First-principles data

| Formula | Space group | Case | Theory | Cell volume per atom [A^3/atom] |
|---|---|---|---|---|
| Sr2TiNbO6 | P4/mmm, No. 123 | under biaxial strain of +1.6% in the (110) plane | PET-OMat-S (machine-learned potential) | 13.3 |